Simulation summary

| crystal | case | theory | remark | most positive stable charge state [e] | lowest stable charge state [e] |
|---|---|---|---|---|---|
| aluminium antimonide | fluorine at an interstitial site | r2SCAN+rVV10 with HSE06 band edges | a lower state may be missing | 1 | -1 |